Computed values

WReSe₄ [Cm], under biaxial strain of +0.8% in the (100) plane; PBE+D3(BJ); DOS near E_F (about ±0.2 eV): 0.400 states/eV per atom; energy relative to the unstrained structure: 1.386 meV per atom; mean in-plane stress σ_∥ (positive = tensile): 1.322 GPa
TaMoSe₂Te₂ [P3m1], under biaxial strain of -1.2% in the (0001) plane; r²SCAN; calculated energy gap: 0.00 eV
TiRu₂NbO₈ [Cmmm]; r²SCAN; ΔH_f: -2.13 eV atom⁻¹
FeCo₂ [I4/mmm]; PET-OMat-S (machine-learned potential); V/N: 11.2 Å³/atom
Ba2PbZr3O9 [P4/mmm]; SevenNet-0 (machine-learned potential); elastic tensor component C44: 67.27 GPa; VRH Poisson's ratio: 0.281; longitudinal acoustic velocity (polycrystalline average): 6.298 km/s; transverse sound velocity v_t of the polycrystalline aggregate: 3.476 km/s; Debye temperature from elastic constants: 465.2 K
O3-sodium chromium oxide [R3̄m]; GGA-PBEsol (remark: not the ground state); cell length a: 2.986 Å; unit-cell parameter c: 15.78 Å; density: 4.375 g/cc; avg. NN distance r_NN: 2.093 Å [observed: a = 2.96, c = 15.9 Å (CsCl2I type)]
defect chalcopyrite CdGa2Se4 [I-4]; GLLB-SC; harmonic mean of the directional hole effective masses: 0.391 m_e
Sn₂Ge₂SSe₃ [Pm]; LDA (remark: doubtful: it includes the strain energy of another functional's geometry); ΔH_f: -0.33 eV atom⁻¹
B₅AlN₆ [R3]; r²SCAN; V/N: 6.6 Å³/atom
YZn₅ [P6/mmm]; optB88-vdW; DOS near E_F (about ±0.2 eV): 0.321 states/eV per atom
MnSnTa2O8 [C2/m], spins alternating (010) planes; vdW-DF-cx; maximum local spin moment: 4.487 μB; total energy relative to the ferromagnetically initialized calculation: -9.02 meV per Mn atom
Sn₂Co [I4/mcm]; SCAN (remark: doubtful: it includes the strain energy of another functional's geometry); ΔH_f: 0.08 eV atom⁻¹